Task: estimate the r2SCAN on r2SCAN+rVV10 geometries result for a vacuum-separated ZrO2 (011) slab containing 8 cation planes and constructed from the non-centrosymmetric orthorhombic structure (space group Pca2_1) (polar axis c, at -1.5% biaxial strain, with 1 × (OH⁻ added on the positive face and H⁺ added on the negative face) per 37 Å² cell) (remark: not checked against measurements).
Answer: surface energy (mean of both faces, relative to the equally strained crystal and free H2O at 0 K) 1.11 J/m², energy relative to the bulk monoclinic (P21/c) phase without strain and free H2O at 0 K 390.1 meV per cation and energy of the equally strained crystal that it was cut from relative to the bulk monoclinic (P21/c) phase without strain 72.9 meV per cation

Task: estimate the one-shot HSE06 on r2SCAN+rVV10 orbitals and geometries result for a free-standing (100) film of 8 cation layers cut from tetragonal (P42/nmc) HfO2 (indexed on a 3.6 × 3.6 × 5.2 Å cell, with 1 × (O replaced by 2 Cl) on each face per 37 Å² cell) (remark: not checked against measurements; it may have no barrier to the lower form; only metastable).
Answer: surface energy (mean of both faces, relative to the crystal and free HCl and H2O at 0 K) 0.46 J/m² and energy relative to the bulk monoclinic (P21/c) phase and free HCl and H2O at 0 K 285.9 meV per cation

Task: estimate the HSE06 on r2SCAN+rVV10 geometries result for an unsupported 8-cation-layer Hf0.5Zr0.5O2 (110) slab cleaved from the monoclinic P21/c phase (Hf and Zr in alternate planes, at +1.5% biaxial strain, bare) (remark: not checked against measurements).
Answer: surface energy (mean of both faces, relative to the equally strained crystal) 1.40 J/m², energy relative to the bulk monoclinic (P21/c) phase without strain 441.6 meV per cation, energy of the equally strained crystal that it was cut from relative to the bulk monoclinic (P21/c) phase without strain 12.6 meV per cation and magnitude of the difference between its faces' vacuum levels 0.02 eV